{"formula": "Zr5Ir3H", "sg": "P63/mcm", "xc": "a learned potential, quasi-harmonic to first order, on a structure that the potential relaxed and DFT didn't", "thermal expansion coefficient along the c axis at 300 K from a machine-learned potential [×10⁻⁶ K⁻¹]": 13.0}
{"formula": "Tm4IrHg3", "sg": "P4/mmm", "xc": "a learned potential, quasi-harmonic to first order, on a structure that the potential relaxed and DFT didn't", "thermal expansion coefficient along the c axis at 300 K from a machine-learned potential [×10⁻⁶ K⁻¹]": 10.4}
{"formula": "AlSiCN", "sg": "P3m1", "xc": "a learned potential, quasi-harmonic to first order, on a structure that the potential relaxed and DFT didn't", "thermal expansion coefficient along the c axis at 300 K from a machine-learned potential [×10⁻⁶ K⁻¹]": 2.6}
{"formula": "Zr5Os3H", "sg": "P63/mcm", "xc": "a learned potential, quasi-harmonic to first order, on a structure that the potential relaxed and DFT didn't", "thermal expansion coefficient along the c axis at 300 K from a machine-learned potential [×10⁻⁶ K⁻¹]": 6.4}
{"formula": "vanadium monoxide", "sg": "Pmmn", "xc": "a learned potential, quasi-harmonic to first order, on a structure that the potential relaxed and DFT didn't", "thermal expansion coefficient along the c axis at 300 K from a machine-learned potential [×10⁻⁶ K⁻¹]": 3.4}
{"formula": "TiNiGe", "sg": "Pnma", "xc": "a learned potential, quasi-harmonic to first order, on a structure that the potential relaxed and DFT didn't", "thermal expansion coefficient along the c axis at 300 K from a machine-learned potential [×10⁻⁶ K⁻¹]": 8.1}
{"formula": "LuMnC2", "sg": "Pnma", "xc": "a learned potential, quasi-harmonic to first order, on a structure that the potential relaxed and DFT didn't", "thermal expansion coefficient along the c axis at 300 K from a machine-learned potential [×10⁻⁶ K⁻¹]": 13.8}
{"formula": "CaGeN2", "sg": "Pna21", "xc": "a learned potential, quasi-harmonic to first order, on a structure that the potential relaxed and DFT didn't", "thermal expansion coefficient along the c axis at 300 K from a machine-learned potential [×10⁻⁶ K⁻¹]": 12.7}
{"formula": "Re3C", "sg": "P63/mmc", "xc": "a learned potential, quasi-harmonic to first order, on a structure that the potential relaxed and DFT didn't", "thermal expansion coefficient along the c axis at 300 K from a machine-learned potential [×10⁻⁶ K⁻¹]": 5.5}
{"formula": "K4CaMg3F12", "sg": "Im-3m", "xc": "a learned potential, quasi-harmonic to first order, on a structure that the potential relaxed and DFT didn't", "thermal expansion coefficient along the c axis at 300 K from a machine-learned potential [×10⁻⁶ K⁻¹]": 16.7}
{"formula": "RuPd3Al4", "sg": "Im-3m", "xc": "a learned potential, quasi-harmonic to first order, on a structure that the potential relaxed and DFT didn't", "thermal expansion coefficient along the c axis at 300 K from a machine-learned potential [×10⁻⁶ K⁻¹]": 11.3}
{"formula": "Nd2Ni3As4", "sg": "C222", "xc": "a learned potential, quasi-harmonic to first order, on a structure that the potential relaxed and DFT didn't", "thermal expansion coefficient along the c axis at 300 K from a machine-learned potential [×10⁻⁶ K⁻¹]": 14.1}
{"formula": "MgHfSi", "sg": "P4/nmm", "xc": "a learned potential, quasi-harmonic to first order, on a structure that the potential relaxed and DFT didn't", "thermal expansion coefficient along the c axis at 300 K from a machine-learned potential [×10⁻⁶ K⁻¹]": 14.9}
{"formula": "ErGeNbO6", "sg": "P312", "xc": "PET-OMat, quasi-harmonic to first order, on a structure that the potential relaxed and DFT didn't", "thermal expansion coefficient along the c axis at 300 K from a machine-learned potential [×10⁻⁶ K⁻¹]": 11.3}
{"formula": "Mg2Pd5CdPb2", "sg": "R3m", "xc": "a learned potential, quasi-harmonic to first order, on a structure that the potential relaxed and DFT didn't", "thermal expansion coefficient along the c axis at 300 K from a machine-learned potential [×10⁻⁶ K⁻¹]": 17.6}
{"formula": "Zr5CuBi3", "sg": "P63/mcm", "xc": "a learned potential, quasi-harmonic to first order, on a structure that the potential relaxed and DFT didn't", "thermal expansion coefficient along the c axis at 300 K from a machine-learned potential [×10⁻⁶ K⁻¹]": 11.3}
{"formula": "Zr5CdBi3", "sg": "P63/mcm", "xc": "a learned potential, quasi-harmonic to first order, on a structure that the potential relaxed and DFT didn't", "thermal expansion coefficient along the c axis at 300 K from a machine-learned potential [×10⁻⁶ K⁻¹]": 9.5}
{"formula": "Li4Y3Pd4Sb4", "sg": "P-43m", "xc": "a learned potential, quasi-harmonic to first order, on a structure that the potential relaxed and DFT didn't", "thermal expansion coefficient along the c axis at 300 K from a machine-learned potential [×10⁻⁶ K⁻¹]": 13.2}
{"formula": "rock salt nickel monoxide", "xc": "a learned potential, quasi-harmonic to first order, on a structure that the potential relaxed and DFT didn't", "thermal expansion coefficient along the c axis at 300 K from a machine-learned potential [×10⁻⁶ K⁻¹]": 9.4, "measured": "linear thermal expansion coefficient = 14 10⁻⁶/K"}
{"formula": "theta-tantalum mononitride", "xc": "PET-OMAD, quasi-harmonic to first order, on a structure that the potential relaxed and DFT didn't", "thermal expansion coefficient along the c axis at 300 K from a machine-learned potential [×10⁻⁶ K⁻¹]": 4.6, "measured": "TaN (phase not stated): linear thermal expansion coefficient = 3.6 10⁻⁶/K (294 to 977 K, approximate)"}
{"formula": "ZrMoP", "sg": "P-62m", "xc": "a learned potential, quasi-harmonic to first order, on a structure that the potential relaxed and DFT didn't", "thermal expansion coefficient along the c axis at 300 K from a machine-learned potential [×10⁻⁶ K⁻¹]": 9.1}
{"formula": "YRhB4", "sg": "Cmmm", "xc": "a learned potential, quasi-harmonic to first order, on a structure that the potential relaxed and DFT didn't", "thermal expansion coefficient along the c axis at 300 K from a machine-learned potential [×10⁻⁶ K⁻¹]": 9.6}
{"formula": "LiDy2Rh2Bi2", "sg": "P-4m2", "xc": "a learned potential, quasi-harmonic to first order, on a structure that the potential relaxed and DFT didn't", "thermal expansion coefficient along the c axis at 300 K from a machine-learned potential [×10⁻⁶ K⁻¹]": 13.9}